Computed values

When the (110) surface plane of Ba8ZnGa2 (space group C2/m) (thickness t = 11.0 Å) is calculated with DFT (PBEsol), the mean distance to the nearest neighbour is 3.304 Å, the distance between the film's outermost nuclei is 10.54 Å and the shortest distance between two atoms is 3.213 Å.
When the (101) surface of ZrMnGe2 (space group P4/nmm) (10.4 Å film) is calculated with r2SCAN meta-GGA, the mean distance to the nearest neighbour is 2.606 Å, the distance between the film's outermost nuclei is 10.17 Å and the shortest distance between two atoms is 2.464 Å.
When the (11-20) surface plane of Ta2VO6 (space group P-31m) (thickness t = 5.2 Å) is calculated with r2SCAN meta-GGA, the mean distance to the nearest neighbour is 1.891 Å, the distance between the film's outermost nuclei is 4.689 Å and the shortest distance between two atoms is 1.851 Å.
We ran r2SCAN meta-GGA on the (11-20) surface plane of layered hexagonal MgMoN2 (thickness t = 4.3 Å) and found that its mean distance to the nearest neighbour is 1.919 Å, its distance between the film's outermost nuclei is 3.031 Å and its shortest distance between two atoms is 1.830 Å.
When the (110) surface of SnPtGe (space group F-43m) (11.0 Å film) is calculated with r2SCAN meta-GGA, the mean distance to the nearest neighbour is 2.638 Å, the distance between the film's outermost nuclei is 9.232 Å and the shortest distance between two atoms is 2.480 Å.
We ran r2SCAN meta-GGA on the (11-20) surface of BaMgCu2 (space group R-3m) (9.0 Å film) and found that its mean distance to the nearest neighbour is 2.677 Å, its distance between the film's outermost nuclei is 7.172 Å and its shortest distance between two atoms is 2.480 Å.
When the (100) surface plane of Hf2Ni (space group I4/mcm) (thickness t = 9.5 Å) is calculated with r2SCAN meta-GGA, the mean distance to the nearest neighbour is 2.616 Å, the distance between the film's outermost nuclei is 8.074 Å and the shortest distance between two atoms is 2.510 Å.
When the (110) surface plane of W3MoCr2 (space group P4/mmm) (thickness t = 8.6 Å) is calculated with r2SCAN meta-GGA, the mean distance to the nearest neighbour is 2.550 Å, the distance between the film's outermost nuclei is 6.628 Å and the shortest distance between two atoms is 2.477 Å.
We ran DFT (PBEsol) on the (110) surface plane of Ag4Zn5Al (space group P4/mmm) (thickness t = 7.9 Å) and found that its mean distance to the nearest neighbour is 2.730 Å, its distance between the film's outermost nuclei is 6.133 Å and its shortest distance between two atoms is 2.678 Å.
When a (110) film of Mg3Zn2In (about 9 Å thick (on the ordered crystal's own axes), with Li for the outermost Mg) is calculated with DFT (PBEsol), the mean distance to the nearest neighbour is 2.811 Å, the height between the outermost atoms is 8.353 Å and the distance from a replaced site to the nearest atom of the rest of the film is 2.807 Å.
When the (100) surface of Sc2HfGe2 (space group P4/mbm) (10.7 Å film) is calculated with r2SCAN meta-GGA, the mean distance to the nearest neighbour is 2.701 Å, the distance between the film's outermost nuclei is 9.360 Å and the shortest distance between two atoms is 2.552 Å.
When the (110) surface plane of YSc2Cu (space group Cmcm) (thickness t = 8.5 Å) is calculated with r2SCAN meta-GGA, the mean distance to the nearest neighbour is 2.652 Å, the distance between the film's outermost nuclei is 7.219 Å and the shortest distance between two atoms is 2.583 Å.
When the (010) surface plane of ScHfAu4 (space group C2/m) (thickness t = 8.8 Å) is calculated with r2SCAN meta-GGA, the mean distance to the nearest neighbour is 2.778 Å, the distance between the film's outermost nuclei is 7.003 Å and the shortest distance between two atoms is 2.725 Å.
When the (10-10) surface plane of NiNbP2 (space group P6_3/mmc) (thickness t = 11.6 Å) is calculated with r2SCAN meta-GGA, the mean distance to the nearest neighbour is 2.308 Å, the distance between the film's outermost nuclei is 10.58 Å and the shortest distance between two atoms is 2.195 Å.
We ran r2SCAN meta-GGA on the (110) surface plane of La5Ag4Cu (space group P4/mmm) (thickness t = 10.4 Å) and found that its mean distance to the nearest neighbour is 3.076 Å, its distance between the film's outermost nuclei is 8.328 Å and its shortest distance between two atoms is 2.925 Å.
When the (110) surface plane of VPtGa (space group I4mm) (thickness t = 7.8 Å) is calculated with r2SCAN meta-GGA, the mean distance to the nearest neighbour is 2.544 Å, the distance between the film's outermost nuclei is 6.465 Å and the shortest distance between two atoms is 2.527 Å.
When the (11-20) surface plane of CsPrS2 (space group R-3m) (thickness t = 4.2 Å) is calculated with DFT (PBEsol), the mean distance to the nearest neighbour is 2.840 Å, the distance between the film's outermost nuclei is 2.688 Å and the shortest distance between two atoms is 2.639 Å.
We ran r2SCAN meta-GGA on the (10-10) surface plane of Co3AuSn2 (space group P-3m1) (thickness t = 7.5 Å) and found that its mean distance to the nearest neighbour is 2.487 Å, its distance between the film's outermost nuclei is 7.775 Å and its shortest distance between two atoms is 2.300 Å.
We ran DFT (PBEsol) on the (11-20) surface of beta-USi2 (space group P6/mmm) (10.0 Å film) and found that its mean distance to the nearest neighbour is 2.512 Å, its distance between the film's outermost nuclei is 8.091 Å and its shortest distance between two atoms is 2.287 Å.
We ran r2SCAN meta-GGA on the (0001) surface plane of Nb2Co3Zn2 (space group R-3m) (thickness t = 12.6 Å) and found that its mean distance to the nearest neighbour is 2.452 Å, its distance between the film's outermost nuclei is 11.30 Å and its shortest distance between two atoms is 2.415 Å.
When the (001) surface plane of Rh2Zn (space group I4/mmm) (thickness t = 10.9 Å) is calculated with r2SCAN meta-GGA, the mean distance to the nearest neighbour is 2.616 Å, the distance between the film's outermost nuclei is 9.001 Å and the shortest distance between two atoms is 2.601 Å.
When a film with its surfaces parallel to the (110) planes of MgNbCo2 (~11 Å thick, outermost Mg replaced by Ag) is calculated with DFT (PBEsol), the mean distance to the nearest neighbour is 2.491 Å, the height between the outermost atoms is 8.862 Å and the distance from a replaced site to the nearest atom of the rest of the film is 2.656 Å.
When the (100) surface plane of BaZn2AlSn (space group I4mm) (thickness t = 6.9 Å) is calculated with r2SCAN meta-GGA, the mean distance to the nearest neighbour is 2.818 Å, the distance between the film's outermost nuclei is 5.080 Å and the shortest distance between two atoms is 2.586 Å.
When the (010) surface plane of AuGaSe2 (space group Pna2_1) (thickness t = 4.3 Å) is calculated with HSE06 hybrid DFT, the mean distance to the nearest neighbour is 2.447 Å, the distance between the film's outermost nuclei is 2.486 Å and the shortest distance between two atoms is 2.438 Å.